DFT results

Q: What does DFT (PBEsol) give for a (110)-oriented surface of triiron silicide in Fm$\bar{3}$m (film thickness 3.9 Å)?
A: The specific surface energy is 2.57 J/m2.

Task: estimate the HSE06@PBE result for Cd$_4$Rb$_3$KCl$_{12}$ in Im$\bar{3}$m.
Answer: calculated E$_g$ 2.99 eV

Q: What does HSE06 hybrid DFT give for a (100)-oriented surface of hafnium titanate in P2$_1$ (film thickness 4.9 Å)?
A: The electron affinity χ is 4.22 eV.

Q: What does DFT-LDA give for the point defect Vac$_\text{As}^{0}$ (site 2 of 3) in Al$_3$GaPAs$_3$ in R3m (32-atom supercell) (remark: doubtful)?
A: The total spin magnetic moment of the cell is 0.000 μ_B and the highest spin moment of any atom is 0.000 μ_B.

Q: What does MS2 give for a (001)-oriented surface of lithium fluoride (film thickness 5.9 Å)?
A: The IP is 7.86 eV.
When LiF (Fm-3m) is measured, the ionisation energy is 12.3 eV (approximate; called work function, vacuum level to valence band top).

Task: estimate the HSE06@PBE result for a (010)-oriented surface of GeSi$_5$ in Imm2 (hydrogen-terminated film, 11.6 Å thick).
Answer: electron affinity χ 3.36 eV

Task: estimate the DFT-LDA result for a sheet of Cu2WS2Se2 in P2 (1 layer).
Answer: IP 5.63 eV

Q: What does HSEsol give for Sn$_3$PbO$_4$ in Amm2?
A: The calculated E$_g$ is 0.62 eV.

Task: estimate the SevenNet-0 (machine-learned potential) result for the (001) surface of CoCu in P2/m (22.3 Å film).
Answer: specific surface energy 1.53 J/m2

Q: What does DFT (PBEsol) give for Cd$_4$S$_2$TeSe in I$\bar{4}$2m?
A: The electron effective mass m* is 0.07 m_0.

Task: estimate the r2SCAN meta-GGA result for the (010) surface of SnGeTe2 in Cm (8.6 Å film).
Answer: calculated minimum direct energy gap 0.977 eV

Task: estimate the HSEsol result for a two-dimensional structure of CdCaBr$_4$ in C2/m (1L nanosheet).
Answer: calculated minimum direct energy gap 4.593 eV